Computed values

| Compound | Symmetry | Case | Functional | Result | experiment |
|---|---|---|---|---|---|
| ordered Tl3Te1.5S0.5 | C2/m | neutral S vacancy defect (VS) | DFT-r2SCAN | change in total cell magnetization due to one vacancy 0.00 Bohr magnetons | - |
| La2FeGaO6 | P21/c | neutral O vacancy defect (VO), oxygen chemical potential at its upper limit | DFT-r2SCAN | defect formation energy 5.0 eV | - |
| ScTe | Fm-3m | - | DFT-r2SCAN | ρ 5.62 g/cc; cohesive energy Ec 4.41 eV/atom; electronic density of states at the Fermi level N(EF) 0.749 per eV per atom | ScTe (hexagonal, P63/mmc): density 5.65 g/cm³ (298 K) |
| (010) AlSbO4 surface | Cmmm | - | DFT-r2SCAN | ionization potential 8.1 eV | - |
| Zn2Te3O8 | C2/c | - | DFT-HSE06 | calculated Eg (direct) 4.74 eV | - |
| FeCo6Ga5 | Cmmm | - | DFT-r2SCAN | net spin moment 0.0 μB/atom | - |
| CdZn4Se5 | I-4m2 | - | r²SCAN+rVV10 | ρ 5.43 g/cc; formation energy with respect to competing phases 9 meV atom⁻¹; cohesive energy Ec 2.96 eV/atom | - |
| WO3 | P21/c | interstitial H | the study of a defect in HSE06 (with r²SCAN's lattice and size correction) | deepest defect level from the nearest band edge (HSE06) 0.26 eV; HSE06 donor level of Hi below the conduction band minimum 0.26 eV; HSE06 formation energy of H_i⁺ at the VBM (H2 gas reference) -2.60 eV | - |
| Ru4AlGe3 | R3 | (12-32) surface | DFT-r2SCAN | surface energy per unit area 2.2 J m-2 | - |
| Zr3NiGe2 | Pnma | - | DFT-r2SCAN | ρ 7.22 g/cc; formation energy with respect to competing phases 31 meV atom⁻¹; cohesive energy Ec 5.72 eV/atom; electronic density of states at the Fermi level N(EF) 0.56 per eV per atom | - |
| YMoN2 | P-1 | - | DFT-r2SCAN | bulk modulus B 202 GPa | - |
| (1-11) Ag16Ge7RuO24 surface | P1 | - | DFT-r2SCAN | surface energy per unit area 0.7 J m-2 | - |